| crystal | symmetry | system | theory | remark | substitution energy [eV] |
|---|---|---|---|---|---|
| CuTlS | #129 | point defect Pd(Cu), 1 in 8 | rVV10 | - | 0.00 |
| AlGaSb2 | #21 | point defect Se(Sb), 1 in 16 | r2SCAN | doubtful: the cells may differ in a second way, such as a distortion that only some of them made, so their differences needn't come from the stated change | -0.69 |
| Al5Mo | #167 | point defect Ga(Al) (next to 9 Al and 3 Mo), 1 in 40 | PBEsol | - | 0.23 |
| Ga3IrMg3Ge2 | #157 | point defect Sn(Ge), 1 in 6 | vdW-DF2 | doubtful: it includes the strain energy of another functional's geometry | 0.28 |
| Pt9Ca2Sr | #12 | point defect Hf(Ca), 1 in 6 | r2SCAN | - | 0.78 |
| Nb2TaGe2 | #127 | point defect As(Ge), 1 in 12 | r2SCAN+SOC | doubtful: it includes the strain energy of another functional's geometry | 0.20 |
| Zr3GeSi | #12 | point defect Sn(Si), 1 in 6 | LDA | doubtful: it includes the strain energy of another functional's geometry | 1.32 |
| L12 NbRu3 | Pm-3m | Al substituting for Ru, 1 in 24 | HSE06 | doubtful | -1.28 |